First-principles data

At the LDA level, a sheet of MoReS4 (-3% biaxial strain in its plane) shows an E_vac − EF of 4.67 eV.
According to GGA-PBE, an ultrathin sheet of ZrSeTe (+0.8% uniaxial strain in its plane, at right angles to a shortest lattice vector) (remark: doubtful) has an E_vac − EF of 4.93 eV.
According to GGA-PBE, an ultrathin sheet of FeBrCl (on the lattice of CuBrCl) has an E_vac − EF of 5.39 eV.
According to r²SCAN, a sheet of HgGaSSe (remark: doubtful) has an E_vac − EF of 6.12 eV.
According to GGA-PBEsol, an ultrathin sheet of TiPtSe₂Te₂ (+1% uniaxial strain along a shortest lattice vector) (remark: doubtful) has an E_vac − EF of 4.33 eV.
At the r2SCAN+rVV10 level, a sheet of NbSe2 shows an E_vac − EF of 5.73 eV.
At the GGA-PBE level, an ultrathin sheet of NbWSe₄ (on the lattice of NbWS4) shows an E_vac − EF of 5.31 eV.
According to PBE+D3(BJ), an ultrathin sheet of WMo₂SnTe₈ (remark: doubtful) has an E_vac − EF of 4.55 eV.
At the r²SCAN level, an ultrathin sheet of WPI (remark: doubtful) shows an E_vac − EF of 3.03 eV.
According to r²SCAN, an ultrathin sheet of HfTiSe₂Te₂ (+2% biaxial strain in its plane) has an E_vac − EF of 5.01 eV.
According to r²SCAN, an ultrathin sheet of NbMoS₄ (+2% uniaxial strain in its plane, at right angles to a shortest lattice vector) has an E_vac − EF of 6.17 eV.
At the r²SCAN level, an ultrathin sheet of ZrTiSe₂Te₂ (+3% biaxial strain in its plane) shows an E_vac − EF of 5.04 eV.
At the GGA-PBE level, an ultrathin sheet of WReS₄ shows an E_vac − EF of 4.31 eV.
At the LDA level, a sheet of BiNbSe4 shows an E_vac − EF of 5.75 eV.
At the GGA-PBEsol level, a sheet of MoS2 shows an E_vac − EF of 5.09 eV.
At the GGA-PBEsol level, an ultrathin sheet of Bi₃TiTe₆ (remark: doubtful) shows an E_vac − EF of 4.58 eV.
At the RPBE level, an ultrathin sheet of InSbSe₃ shows an E_vac − EF of 5.27 eV.
According to GGA-PBEsol, an ultrathin sheet of FeBr₂ (+4% biaxial strain in its plane) has an E_vac − EF of 5.26 eV.
According to LDA, a sheet of Zr4S4Te3Se has an E_vac − EF of 5.08 eV.
According to MS2, an ultrathin sheet of TaSSe (on the lattice of MoSSe) (remark: doubtful) has an E_vac − EF of 5.45 eV.
According to PW91, an ultrathin sheet of TiMo₂S₆ has an E_vac − EF of 5.80 eV.
At the r²SCAN level, an ultrathin sheet of ReSSe (remark: doubtful) shows an E_vac − EF of 4.36 eV.
According to GGA-PBEsol, a sheet of HfVTe4 has an E_vac − EF of 4.83 eV.
According to GGA-PBEsol, an ultrathin sheet of ZrRe₂O₈ has an E_vac − EF of 5.25 eV.